[r2SCAN] Cu (copper) [Fm-3m], pair of substitutional tantalum (replacing copper) and interstitial oxygen atoms, 108-atom host supercell (remark: not checked against measurements; only an order of magnitude, with no vibrational entropy): common logarithm of the equilibrium pair formation constant at 100 °C (pairs over the product of unbound solutes, each normalised per host atom, at infinite dilution) = 14.4, common logarithm of the equilibrium pair formation constant at 400 °C (pairs over the product of unbound solutes, each normalised per host atom, at infinite dilution) = 8.3